First-principles data

With DFT-HSE06, we obtain for a Ga-site vacancy near the interface of Al2O3 on GaAs(001) terminated by Ga (0.1 Å deep in GaAs, measured from interface 1 (upper cation-terminated (001) face of GaAs against Al2O3), 2 As + 3 O neighbours) (remark: one site in one model; a metastable level; includes a wider rearrangement of the stack; the defect moves or rebonds away from this site; not converged with the cell's size; this method missed its lab check) a +1/0 trap level above the GaAs valence band edge of 0.47 eV, an energy from the +1/0 defect transition level up to the GaAs CBM of 0.78 eV, a trap energy ET − EV for the +1/0 transition, with respect to the a-Al2O3 valence band of 3.24 eV and a depth of the (+1/0) defect level below the conduction band edge of amorphous Al2O3 of 2.20 eV.

With rev-vdW-DF2, we obtain for the reaction Si3H8* → SiH3SiHSiH3* + H* on Si-terminated MnP-type RhSi(011) (axes b < a < c) precovered with 8.8 Cl per nm² (1.58 nm² cell) (remark: the barrier may be far too high, as the path may not begin at the reactant's lowest pose; the layer rearranges into a higher form than its reference, and a lower one may exist; the barrier may be too low, as DFT didn't follow the whole path) a stretched Si-H bond length in the TS geometry (bond breaking) of 1.93 Å, a transition-state imaginary-mode wavenumber with immobile slab atoms, sign dropped of 310 1/cm, a q_Bader(ads) at the TS of 0.30 e and an E_ZPE(TS) − E_ZPE(IS) of -0.05 eV.

With rev-vdW-DF2//r²SCAN+rVV10, we obtain for the etch step (*Ge)GeF3 + H2O(g) → *GeH + GeF3(OH)(g) (H2O breaking the last Ge-Ge back bond) on Ge(111) with a monolayer of H (one on each outermost Ge atom) (cell area 1.25 nm²) (remark: not checked against measurements) a pre-reaction adsorption energy (negative = favorable) of -0.30 eV, an E_rxn (non-interacting products minus non-interacting reactants) of 0.76 eV, an E(adsorbed products) − E(separated reactants) of 0.53 eV and an E_des of the gaseous product of 0.23 eV.

Calculations on a Ga atom (with a share of the trapped electrons; neighbours O at 1.92, 1.92 and 1.98 Å; nearest metal Zn at 2.62 Å; 3.78 Å from the defect) at an O vacancy holding one H (charge -1; as H on metal; the missing O was bonded to 4 Zn; nearest metals Zn at 1.7 Å, Zn at 2.0 Å, Zn at 2.3 Å, Zn at 2.7 Å and Zn at 3.3 Å) in amorphous Ga-Zn mixed oxide with a molar Ga-to-Zn ratio of 1:2 with DFT-r2SCAN (remark: such values missed their lab check; a learned potential made the glass; it may ionize in a larger cell; metals trap two of the electrons, and in HSE06 such forms are almost never as stable as charge +1; includes a lasting rearrangement of the glass) yield a C_Q (e²qQ/h) of ⁷¹Ga of -20.9 MHz and a quadrupole asymmetry parameter η of 0.68.

With r²SCAN+rVV10, we obtain for SiH2(NHtBu)2 adsorbed on a free monolayer of MoS2, with one top S in 16 missing (undissociated, 0.72 molecules/nm²) a Bader charge on the adsorbate (net, positive for electron loss) of 0.01 e and an adsorption-induced change in vacuum level, ΔE_vac of -0.13 eV.

Calculations on CH3NH adsorbed on Al-terminated D023-ZrAl3(110) with rev-vdW-DF2 yield a shortest interfacial N–Al bond, adsorbate N to surface Al of 1.99 Å, an adsorbate C–H bond length of 1.10 Å, an adsorbate C–N bond length of 1.49 Å and an adsorbate N–H bond length of 1.03 Å.

Calculations on a Ga atom (bonded to 5 O; 3.04 Å from the defect) at interstitial H (charge +1; as a hydroxyl; nearest metals Ga at 2.4 Å, Ga at 2.5 Å, Ga at 2.6 Å, Ga at 3.0 Å and Ga at 3.4 Å) in amorphous In-Ga oxide (In:Ga = 1:5) with LAK on r²SCAN geometries (remark: such values missed their lab check; a learned potential made the glass) yield a C_Q (e²qQ/h) of ⁷¹Ga of 15.9 MHz.

Calculations on an O atom (bonded to 2 Si at 1.60 to 1.62 Å with an angle of 123°; 5.4 Å from the defect's centre; 3.3 Å into the amorphous SiO2 from the other interface) at interstitial H (charge -1; 3.5 Å into the amorphous SiO2 from the interface) in a stack of (11-20) 4H-SiC with a nitrided SiO2 dielectric with PBEsol ΔSCF on HSE06 geometries (remark: atoms' shifts narrowly missed their lab check; one small model of the interface) yield a core-level shift (CLS) of O 1s from its mean binding energy inside the pristine (defect-free) amorphous SiO2 of -0.67 eV, an oxygen 1s chemical shift excluding final-state screening, referred to the average photoemission line inside the amorphous SiO2 film without the defect of -0.67 eV and a final-state shift ΔEFS(O 1s) vs. the mean line inside a-SiO2 without the defect of 0.00 eV.

With DFT-HSE06, we obtain for Co_{i} in ZB InAs (remark: a lower state may be missing; a further charge may be stable; this method missed its lab check) a lower end of the stable charge-state range of 0.00 e.

With rev-vdW-DF2, we obtain for CH2CH2I adsorbed on Ir(111) already carrying 11.6 F adatoms per square nanometre (supercell area of 1.03 nm²) a shortest interfacial C–Ir bond, adsorbate C to surface Ir of 2.12 Å, a shortest interfacial I–Ir bond, adsorbate I to surface Ir of 2.68 Å, a d_max(C-H) within the adsorbate of 1.11 Å, a d_C–C of the adsorbed species of 1.49 Å and an adsorbate C–I bond length of 2.25 Å.

Calculations on the gas-phase reaction HfCl4 + CH3CH2OH → Hf(CH3CH2O)Cl3 + HCl with PW6B95-D3(BJ)//ωB97X-D3(BJ) (remark: the same calculation in ωB97M-V missed its lab check on activation energies) yield an activation enthalpy at 298 K relative to the separated reactants on the singlet surface of -2.8 kJ mol⁻¹.

With DFT-PBEsol, we obtain for titanium atoms randomly occupying ruthenium lattice sites in Ru (P63/mmc) (12.0 defects per 100 lattice sites) a N(EF) of 0.86 states/(eV atom).

With r²SCAN+rVV10, we obtain for the band of the C-C stretch of CH bonded to two C and Ru (mixed with the bend of CH bonded to two C and Ru; the higher in wavenumber of 2 such; 2 modes per cell) at the reacting site before the step O-Ru(C5H5)(CO)2* + H2O → O-Ru(OH)(CO)2* + CpH (earlier: RuCpEt(CO)2 binds at O-H and loses Et as C2H6) on α-cristobalite SiO2(101) with 4.9 single silanols per nm² (1.6 nm² cell) (remark: not checked against measurements) an absolute IR intensity A per cell (E-field perpendicular to the surface) of 0.5 km/mol.

Calculations on the reaction Ti(CH3)Cl3* + SiI3* → Ti(CH3)Cl2* + SiClI3* on Si-terminated C49-TiSi2(021) (axes a < c < b) with harmonic transition-state theory on RPBE//rev-vdW-DF2 (remark: an adsorbed state has a lower form, perhaps behind a barrier; the surface itself rearranges; an adsorbate has partly split; DFT didn't follow the whole path) yield a log10 k_fwd (s⁻¹ per site, unit coverages) at 200 °C of 5.9, a log10 k_fwd (s⁻¹ per site, unit coverages) at 300 °C of 7.0 and a log10 k_fwd (s⁻¹ per site, unit coverages) at 400 °C of 7.8.

Experimentally, Ni (Fm-3m) has a mean surface energy of 1.86 J/m² (in ultra high vacuum or helium). Calculations on Ni(223) surface (Fm-3m) (unreconstructed (111) vicinal) with RPBE on rescaled PBEsol geometries (remark: not checked against measurements) yield a surface energy σ of 1.87 J m-2.

With DFT-HSE06, we obtain for S_{C} in 4H-SiC (4H polytype, charge +1, spin 1/2, on the hexagonal site of C, about Cs symmetry, nucleus: S with 4 Si at 2.18 to 2.31 Å, part of the defect, 2.31 Å from the atom with the most spin) (remark: the isotropic part lacks core polarization) a ³³S principal hyperfine coupling constant of smallest magnitude of 50.5 MHz, an intermediate-magnitude principal value of the ³³S hyperfine tensor of 51.1 MHz and a ³³S A-tensor eigenvalue with the largest absolute value of 55.1 MHz.

Calculations on an ordered monolayer of the aminosilane C12H29NSi (O-H* + R-SiMe2(NMe2) → O-SiMe2R* + HNMe2, R = octyl) on Si(111), with one OH on each top Si atom with rev-vdW-DF2 (remark: not checked against measurements; a small difference, which magnifies errors; at one density or more, includes a rearrangement of the surface) yield a differential reaction energy per molecule from 2.61 to 3.13 molecules/nm² (negative = favorable) of 0.9 eV.

With ωB97X-D3(BJ), we obtain for gaseous Zr(vinyl)(NMe2)3⁻ (doublet, anion of: tris(dimethylamido)(vinyl)zirconium) (remark: the ion is at best metastable) a largest N–Zr–N bond angle of 109 °.

Calculations on the etch step (*N)SiF3 + HF(g) → *NH + SiF4(g) (HF breaking the last Si-N back bond; once the site has reacted with 2 HF) on NH2/NH-terminated a-Si3N4 (4.3 NH2 nm⁻², 4.3 NH nm⁻²) (Si center with bond distances of 1.57, 1.58 and 1.59 Å to F and 1.68 Å to N before reaction, 1.68 Å bond cleaved, 1.16 nm² simulation cell) with RPBE//r²SCAN+rVV10 (remark: r2SCAN+rVV10 missed its lab check on barriers; a higher saddle may lie on the way; its edge-sharing tetrahedra may be unusually reactive; one patch of a glass that a learned potential made; one site of one small amorphous model; the reference surface relaxed to a lower form; the surface is metastable, as it has a lower form) yield a forward barrier from the adsorbed state of 1.89 eV, a ΔE‡ measured from the separated reactants of 1.43 eV and an energy barrier for the back reaction from the adsorbed product complex of 2.54 eV.

Calculations on H_i near the SiO2/Si(001) interface, biaxially stretched by 1.5% (1.2 Å from interface 1 in a-SiO2, bonded to 1 Si for q = +1 and to 1 H for q = -1) with HISS (remark: one site in one model; shallow levels aren't counted; includes a wider rearrangement of the stack) yield a most stable charge state over the full Si bandgap of 1 e.

With DFT-r2SCAN, we obtain for S_{O}-S_{O} in β-Ga2O3 (C2/m) (+2 charge state, on the oxygen site with 3 gallium neighbors between 1.84 and 1.94 Å) an average partial charge from Bader analysis of 2 gallium atoms 2.6 Å away from the defect center of 1.81 e, an average partial charge from Bader analysis of 2 gallium atoms 2.7 Å away from the defect center of 1.92 e, an average partial charge from Bader analysis of 4 oxygen atoms 2.8 Å away from the defect center of -1.29 e, an average partial charge from Bader analysis of 2 oxygen atoms 3.4 Å away from the defect center of -1.30 e, an average partial charge from Bader analysis of 2 gallium atoms 3.5 Å away from the defect center of 1.94 e and an average partial charge from Bader analysis of 2 oxygen atoms 3.7 Å away from the defect center of -1.29 e.

Calculations on AlH(EtCp) adsorbed on Al/Ru-terminated RuAl(110) with rev-vdW-DF2 (remark: this method missed its lab check; an adsorbate's ring lies on the surface, and has nearly left its metal; some starts fell apart, so it may be short-lived) yield a formation energy (reference species: Al(s), CH4(g), H2(g)) of 3.99 eV.

With DFT-r2SCAN, we obtain for cation–anion co-doped tetragonal ZrO2 (P42/nmc) with La on 3.12% of cation sites and H on 1.56% of anion sites (fully relaxed, single Zr31LaO63H SQS) (remark: not checked against measurements) a theoretical energy gap (counting any defect levels) of 4.44 eV.

With DFT-HSE06, we obtain for a Ge vacancy near the SiO2/Si0.75Ge0.25(110) interface (Si0.75Ge0.25 strained to Si) (4.8 Å from interface 1 on the Si0.75Ge0.25 side, at a site with 1 Ge and 3 Si nearest neighbours) (remark: one site in one model; shallow levels aren't counted; a nearby site is lower; a lower state of another sort isn't counted; the carrier is trapped on other atoms nearby) a most stable defect charge state with the Fermi energy at the valence-band maximum of Si0.75Ge0.25 of 0.00 e and a stable charge state at the CBM of Si0.75Ge0.25 of -2 e.